First-principles data

According to r²SCAN, TiTa2Rh (P4mm, no. 99) has a hyperbolic bandwidth of 0.00 eV and an interband ε_2 averaged over 800–2500 nm of 54. At the r²SCAN level, CrAsSe (P213, no. 198) shows a magnetization of 0.61 T.